DFT results

compound; system; method; remark; quadrupole coupling eQVzz/h of ¹⁴N [MHz]
β-Si3N4; defect pair of C substituting for Si and H in an interstitial position, charge 0, spin 1/2, about Cs symmetry, nucleus: N with 1 C at 1.47 Å and 2 Si at 1.77 to 1.80 Å, 1.47 Å from the atom with the most spin, mean of 2 alike; PBEsol on HSE06 geometries; "this charge is never the stable one; the sign means little, as η is near 1"; -3.30